* Ru(acac) adsorbed on Al-terminated RuAl(100) precovered with 7.4 Al per nm², 1.61 nm² cell, acac: acetylacetonate: rev-vdW-DF2 (remark: the surface itself rearranges) shortest Ru-Al distance (adsorbate Ru, surface Al) 2.39 Å, shortest C-Al distance (adsorbate C, surface Al) 2.04 Å, shortest O-Al distance (adsorbate O, surface Al) 1.81 Å, longest intra-adsorbate C-C bond length 1.52 Å, longest C-O bond length in the adsorbate 1.49 Å, r(Ru–O) within the adsorbate 2.26 Å